Simulation summary

Ir1 Mo1 V14 in No. 123, neutral missing vanadium atom (Va_V) (site 2 of 5), relative to the pure elements, supercell of 32 atoms / PET-OMAD-S (machine-learned potential) / defect formation enthalpy ΔH_f: 2.43 eV
C1 Cr1 N3 Ti3 in No. 160, neutral missing N atom (v_N) (site 2 of 3), relative to the pure elements, supercell of 32 atoms / PBEsol / defect formation enthalpy ΔH_f: 1.85 eV
Pb1 S2 Sn1 in No. 156, neutral missing S atom (v_S) (next to 3 Pb), relative to the pure elements, supercell of 36 atoms / LDA / defect formation enthalpy ΔH_f: 1.98 eV
Ag1 Ga2 La2 in No. 12, neutral missing La atom (v_La) (11-fold site), relative to the pure elements, supercell of 30 atoms / PBEsol / defect formation enthalpy ΔH_f: 2.94 eV
Co1 K2 N6 Na1 O12 in No. 202, neutral H interstitial defect (H_i), relative to the pure elements, supercell of 44 atoms / optB88-vdW (remark: doubtful: it includes the strain energy of another functional's geometry) / defect formation enthalpy ΔH_f: 0.66 eV
Ba3 Hf2 Mo1 O9 in No. 164, neutral missing Ba atom (v_Ba) (site 2 of 2), relative to the pure elements, supercell of 30 atoms / PBEsol (remark: doubtful) / defect formation enthalpy ΔH_f: 4.00 eV
BaCaZnTe3 in Cmcm, neutral Ba vacancy, 36-atom cell, from the pure elements / PBEsol / defect formation enthalpy ΔH_f: 5.34 eV
Ba2 La4 O2 Sb3 in No. 139, neutral native O interstitial (O_i), relative to the pure elements, supercell of 33 atoms / r²SCAN / defect formation enthalpy ΔH_f: -4.09 eV
Al12 Ru1 in No. 204, neutral missing Al atom (v_Al), 26-atom simulation cell, Al-rich chemical potentials / PBEsol / defect formation enthalpy ΔH_f: 0.99 eV
Au4 Ba2 Ga1 Zn3 in No. 115, neutral missing Au atom (v_Au) (site 1 of 3), relative to the pure elements, supercell of 30 atoms / PBEsol / defect formation enthalpy ΔH_f: 1.04 eV
Ir1 Ta7 in No. 200, neutral Ir antisite on the Ta site (Ir_Ta) (12-fold site), 32-atom simulation cell, Ir-rich chemical potentials / SevenNet-l3i5 (machine-learned potential) / defect formation enthalpy ΔH_f: -1.67 eV
Al2 C2 Nb1 Ti3 in No. 156, neutral Nb antisite on the Ti site (Nb_Ti) (site 3 of 3), relative to the pure elements, supercell of 32 atoms / LDA (remark: doubtful: it includes the strain energy of another functional's geometry) / defect formation enthalpy ΔH_f: 0.14 eV
F6 Na2 Zr1 in No. 162, neutral Ar interstitial defect (Ar_i), relative to the pure elements, supercell of 27 atoms / HSE06 (remark: doubtful: it includes the strain energy of another functional's geometry) / defect formation enthalpy ΔH_f: 2.14 eV
Bi1 Sc2 Se1 in No. 160, neutral missing Se atom (v_Se), relative to the pure elements, supercell of 28 atoms / vdW-DF2 (remark: doubtful: it includes the strain energy of another functional's geometry) / defect formation enthalpy ΔH_f: 4.22 eV
Ge8 S3 Se4 Te1 in No. 6, neutral missing Ge atom (v_Ge) (site 4 of 8), relative to the pure elements, supercell of 32 atoms / LAK (remark: doubtful: it includes the strain energy of another functional's geometry) / defect formation enthalpy ΔH_f: 0.56 eV
Ge1 Si5 in No. 186, neutral missing Ge atom (v_Ge), 48-atom simulation cell, Ge-rich chemical potentials / PET-OMat-S (machine-learned potential) (remark: doubtful: the cells may differ in a second way, such as a distortion that only some of them made, so their differences needn't come from the stated change) / defect formation enthalpy ΔH_f: 3.35 eV
Ga6 P1 Sb5 in No. 6, neutral missing Sb atom (v_Sb) (site 2 of 5), relative to the pure elements, supercell of 24 atoms / LDA (remark: doubtful: it includes the strain energy of another functional's geometry) / defect formation enthalpy ΔH_f: 2.76 eV
Al1 Cu1 Se2 in No. 84, neutral missing Al atom (v_Al), relative to the pure elements, supercell of 32 atoms / LDA (remark: doubtful: it includes the strain energy of another functional's geometry) / defect formation enthalpy ΔH_f: 2.75 eV
B7P4AsSb2 in Cm, neutral B vacancy (site 3 of 7), 42-atom cell, from the pure elements / SevenNet-l3i5 (machine-learned potential) / defect formation enthalpy ΔH_f: 1.27 eV
F6 Mo1 Ni1 in No. 148, neutral Mo antisite on the Ni site (Mo_Ni), relative to the pure elements, supercell of 32 atoms / PBEsol / defect formation enthalpy ΔH_f: -0.15 eV
Al5 N1 P4 in No. 82, neutral missing Al atom (v_Al) (next to 4 P), relative to the pure elements, supercell of 30 atoms / HSE06 / defect formation enthalpy ΔH_f: 5.30 eV
H1 Li1 O1 in No. 129, neutral native O interstitial (O_i), relative to the pure elements, supercell of 48 atoms / HSE06+D3(BJ) (remark: doubtful: it includes the strain energy of another functional's geometry) / defect formation enthalpy ΔH_f: 1.22 eV
Bi1 Nb1 O6 Sr2 in No. 146, neutral missing O atom (v_O) (4-fold site), relative to the pure elements, supercell of 30 atoms / LDA (remark: doubtful: it includes the strain energy of another functional's geometry) / defect formation enthalpy ΔH_f: 4.91 eV
Mg3 Pd4 Sb1 in No. 166, neutral missing Sb atom (v_Sb), relative to the pure elements, supercell of 32 atoms / PET-OMAD-S (machine-learned potential) / defect formation enthalpy ΔH_f: 2.24 eV